DFT results

According to harmonic transition-state theory on RPBE//rev-vdW-DF2, Pt(CH3)2(CO)2* dissociation to Pt(CH2)(CH3)(CO)2* + H* at the (111) surface of platinum (remark: a bond is so stretched that an adsorbate may be little more than its pieces; a ligand is bound by another atom than usual) has a log10 of the reverse rate constant in s⁻¹ at 300 °C, per site at unit coverages of 2.5. At the rev-vdW-DF2 on r2SCAN+rVV10 geometries level, the reaction Zr-O + NH3 → Zr-NH2 + H-O of one molecule with one Zr-O bond in Zr2Al2O7 in non-crystalline form (for a single typical 2.17 Å bond, target Zr 7-fold coordinated by O, leaving O attached to 1 Al and 2 Zr at 97° and 107° to the bond) (remark: barely checked against measurements; a learned potential made the glass; other bonds change too; probably about 0.2 eV too low, to judge by coupled cluster on molecules; the search is unsure in glasses with a metal; the attacked bond doesn't fully break) shows a relative TS energy ΔETS (w.r.t. the gas-phase reactant and guest-free glass) of 3.68 eV. According to optB86b-vdW on r2SCAN geometries, diffusion of interstitial palladium in zirconium [P63/mmc, #194] (remark: not checked against measurements; activation energies built on it missed their lab check) has a migration barrier in all three dimensions of 0.16 eV. According to DFT-PBEsol, the band of the antisymmetric Sn-Cl stretch of Cl bonded to Sn (2 modes per cell) at the reacting site after the step SnCl4(g) → SnCl3* + Cl* (at two bonded surface atoms (bare Si and bare Si)) on otherwise hydrogen-covered silicon (110) face (cell area 1.3 nm²) (remark: not checked against measurements; the product may have lower forms) has an integrated IR absorption intensity per cell, polarised along the surface normal of 4.8 km/mol. At the r2SCAN+rVV10 level, the band of the symmetric C-H stretch of CH3 bonded to Si (the higher in wavenumber of 2 such; one mode per cell) at the reacting site after the step SiMe2(NMe2)2 → SiMe2(NMe2)* + NMe2* on adsorbate-free (-111) face of monoclinic-phase HfO2 (cell area 1.3 nm²) (remark: the product may have lower forms) shows an average length of the bonds undergoing the stretching vibration of 1.094 Å and a longitudinal interatomic force constant (Cartesian IFC) of the bond of 30.1 eV/Å². According to TASK, gallium vacancy in the vicinity of the interface between a pseudomorphic Al0.25Ga0.75N layer and GaN(0001) (interface 1: Ga-polar GaN(0001) against Al0.25Ga0.75N, site 3.6 Å into GaN with 4 N neighbours) (remark: one site in one model; the same calculation in HSE06 missed its lab check) has a (0/-1) charge transition level above the VBM of GaN of 0.89 eV, a (-1/-2) charge transition level above the VBM of GaN of 1.31 eV and a (-2/-3) charge transition level above the VBM of GaN of 1.73 eV. At the HSE06 on r2SCAN geometries level, an In atom (with a share of the trapped electrons; neighbours O at 2.16, 2.16, 2.19 and 2.33 Å; nearest metal In at 2.93 Å; 1.87 Å from the defect) at an O vacancy (charge 0; the missing O was bonded to 3 In; nearest metals In at 1.5 Å, In at 1.9 Å, In at 2.7 Å, In at 2.8 Å and Zn at 2.9 Å) in amorphous In-Zn oxide (In:Zn = 5:1) (remark: such values missed their lab check, which had only other elements; a learned potential made the glass) shows a ¹¹⁵In NQCC (C_Q) of -187 MHz and an EFG asymmetry parameter η of 0.66. According to r2SCAN-D4/SMD//B3LYP-D4, aqueous Si-O scission with F⁻ as the etching species (Si(OSiH3)F2-OSiH3 cluster for SiO2) (1 M etchant, 2 more waters treated explicitly, associative channel) (remark: this method missed its lab check; in ωB97M-V/SMD it lies below a neighboring minimum, so is no barrier from that side) has a ΔG(TS4) vs. separated reactants (Si–O cleavage, 25 °C) of 17.3 kJ/mol. At the RPBE level, diffusion of the pair of substitutional Cl and a vacancy on Si sites along the coincidence interface of tetragonal MoSi2(110) with β-Si3N4(0001) (domain-matched at 3:1 surface unit cells, 29.9° twist, Si3N4 carrying strains of 3.1% and 2.8%) (remark: the same calculation in r2SCAN missed its lab check; an idealized interface) shows an E_seg relative to the same defect in bulk MoSi2 (negative = bound) of -2.14 eV. At the optB88-vdW on rev-vdW-DF2 geometries level, an ordered monolayer of the carboxylic acid C12H24O2 (R-COOH → RCOO* + H*, R = undecyl, H* on a surface anion) on clean rutile SnO2 (110) surface (areal density 4.66 nm⁻², 2-molecule supercell) (remark: not checked against measurements; sensitive to the slab's thickness; not every molecule is bonded to the surface; protons moved, so the layer isn't quite the equation's product) shows a ΔE_rxn per molecule (vs uncoated surface + gas, negative if favourable) of -3.12 eV. At the PBE0-D3(BJ)//ωB97X-D3(BJ) level, gaseous PtMe3(NH2) (name: amidotrimethylplatinum) (remark: not checked against measurements) shows an IE_v of 8.21 eV, an adiabatic IE of 7.48 eV, a vertical electron affinity (VEA) of 0.35 eV and an adiabatic electron affinity of 1.44 eV. At the LAK on r2SCAN geometries level, an O atom (bonded to 2 Ga and 1 Zn at 1.81 to 1.98 Å) in amorphous InGaZnO_x (In/Ga/Zn molar ratio 2/1/2) (quenched sample no. 5, free of defects) (remark: such values missed their lab check; a learned potential made the glass; the sign means little, as η is near 1) shows a ¹⁷O quadrupole coupling C_Q (eQV_zz/h) of -4.37 MHz. According to PBEsol on r2SCAN geometries, diffusion of interstitial chromium in titanium [P63/mmc, #194] (remark: not checked against measurements; a lower path may be missing) has a highest saddle-point energy along the Cr diffusion path relative to bulk Cr of 2.07 eV. According to PBEsol on r2SCAN+rVV10 geometries, Mg-doped rock-salt SrO (2 Mg replacing Sr in 16 formula units) (SG Cm, 1 SQS, stress = 0, pseudocubic a ≤ b ≤ c) (remark: this method missed its lab check) has an electronic contribution to the permittivity along a of 3.86, an ε∞ (E ∥ b) of 3.85 and an electronic (ion-clamped) permittivity along c of 3.85. At the r2SCAN+rVV10//rev-vdW-DF2 level, the dissociation step *Mo(C6H6)2 → *Mo(C6H6) + *C6H6 on the (111) facet of Mo (remark: this method puts whole depositions too far uphill) shows a ΔrE for separately adsorbed species of -4.49 eV. At the DFT-r2SCAN level, an O atom (bonded to 3 In; to 4 In without the defect; 3.84 Å from the defect) at an O vacancy (charge +2; the missing O was bonded to 2 In and 1 Ga; nearest metals Ga at 1.3 Å, In at 2.4 Å, In at 2.5 Å, Zn at 2.9 Å and In at 3.3 Å) in amorphous InGaZnO_x (In/Ga/Zn molar ratio 10/1/1) (remark: not checked against measurements; a learned potential made the glass; includes a lasting rearrangement of the glass; without the cell's charged background, about 0.2 eV higher per unit of positive charge; with the core hole its sign may differ) shows an O 1s XPS binding energy shift (initial-state approximation) referenced to the mean of all O sites in the defect-free film of 0.12 eV and a change in the atom's initial-state O 1s binding energy on introducing the defect of -0.10 eV. At the DD-RSH-CAM level, H(i) in rhombohedral bismuth(III) selenide (remark: a lower state may be missing; this method missed its lab check) shows a most positive stable charge of 1 e and a lowest thermodynamically stable charge state of 0.00 e. According to r2SCAN+rVV10, Sb replacing Si at the bilayer graphene/C54 TiSi2(001) coincidence interface (substituting on the most compressed Si site, one solute atom per 0.59 nm², matched at 1:4 surface cells, rotated by 0.1°, graphene strained by -2.8% and -3.4%, with a the shortest axis and c the longest) (remark: not checked against measurements; an idealized interface, with no sites tried inside the graphene) has an E_seg vs. substitutional solute in bulk TiSi2 (E_seg < 0: segregation favored) of 0.37 eV. At the TASK on r2SCAN+rVV10 geometries level, 2H-MoS2 (P63/mmc) with Br on 1.56% of the S sites (5.8×10²⁰ cm⁻³) (bulk layered crystal, periodic array of neutral dopants, at the undoped r2SCAN+rVV10 lattice, site symmetry m, no spin-orbit coupling) (remark: not checked against measurements; another form is close in energy, and other methods may prefer it) shows an energy of the conduction valley at K relative to the valley between Γ and K (undoped host) of -0.072 eV and a change on doping in the energy of the conduction valley at K relative to the valley between Γ and K of 0.032 eV. At the PBEsol on r2SCAN geometries level, Ta(Mo) in trimolybdenum silicide [Pm-3n, #223] (remark: not checked against measurements) shows a solution energy of Ta relative to bulk Ta and bulk Mo of -0.20 eV. According to PBEsol on rescaled r2SCAN geometries, F(i) in Al1 N1 Ti2 [P63/mmc, #194] (ground-state configuration, F adjacent to 3 Al and 2 Ti, F2 gas as the F reservoir) (remark: not checked against measurements) has a solution energy without ZPE correction of -2.42 eV and a ΔE_sol (with r2SCAN ZPE correction) of -2.40 eV. According to HSE06 ΔSCF on r2SCAN+rVV10 geometries, a surface Ga atom (bonded to H and 3 O; 0.2 Å below the adsorbate-free surface's top heavy atom) beside reacted SiHMe3 (split into C3H9Si (on O) and H (on Ga)) on pristine β-Ga2O3(010) (θ = 0.73 nm⁻²) (remark: its lab check passed, but had no case like this; the surface is metastable, as it has a lower form; its calibration, in a metal, may not carry over; other products may be lower) has a Ga 2p3/2 binding energy (referenced to the vacuum level of the adsorbate-free surface, calibrated to one measured line) of 1122.70 eV. At the DFT-r2SCAN level, an O atom (bonded to 2 In and 1 Zn; to 3 In and 1 Zn without the defect; 2.39 Å from the defect) at an O vacancy holding one H (charge +1; as H on metal; the missing O was bonded to 3 In and 1 Zn; nearest metals In at 2.3 Å, In at 2.4 Å, In at 2.4 Å, Zn at 2.7 Å and In at 2.9 Å) in amorphous In-Zn oxide (In:Zn = 2:1) (remark: such values missed their lab check; a learned potential made the glass; the structure isn't a minimum in HSE06; includes a lasting rearrangement of the glass) shows a ¹⁷O quadrupole coupling C_Q (eQV_zz/h) of 4.77 MHz and an EFG asymmetry parameter η of 0.42. At the LAK on r2SCAN geometries level, an O atom (bonded to 1 In and 2 Ga; 1.54 Å from the defect) at interstitial H (charge -1; as a hydroxyl; nearest metals Ga at 2.3 Å, In at 2.6 Å, In at 2.7 Å, Ga at 2.7 Å and Ga at 2.7 Å) in amorphous InGaO_x (In/Ga = 1/1) (remark: such values missed their lab check; a learned potential made the glass; metals trap two of the electrons, and in HSE06 such forms are almost never as stable as charge +1; includes a lasting rearrangement of the glass) shows a ¹⁷O quadrupole coupling C_Q (eQV_zz/h) of 4.21 MHz.